First-principles data

Crystal  Case  Method  Length of the In–F bond that is cleaved in the reaction [Å]  In-F Mayer bond order (bond broken by the reaction)  Length of the Si–H bond that is cleaved in the reaction [Å]  Si-H Mayer bond order (bond broken by the reaction)  Separation of the indium and hydrogen atoms between which the reaction forms a bond [Å]  MBO of the In–H bond that forms in the reaction
reactant complex (RC) for the ligand-exchange reaction InF3 + SiH2Cl2 → InHF2 + SiHCl2F in the gas phase  calculated as a singlet  ωB97X-D3(BJ)  1.98  0.66  1.46  0.96  3.72  0.00